Calculated properties

| compound | symmetry | method | result | lab value |
|---|---|---|---|---|
| GaSbSeS2 | Cmc21 | optB88-vdW | density 4.26 g/cm³; energy above competing phases 50 meV/atom | - |
| alpha-GeSe | Pnma | r²SCAN+D4 | density 5.25 g/cm³; energy above competing phases 18 meV/atom | density 5.52 g/cm³ (orthorhombic) |
| Mg3Al8Si3P14 | P1 | DFT (PBEsol) | density 2.32 g/cm³; energy above competing phases 11 meV/atom | - |
| CdZnGeSe4 | I-4 | r2SCAN meta-GGA | density 5.06 g/cm³; energy above competing phases 8 meV/atom; cohesive energy 2.95 eV/atom | - |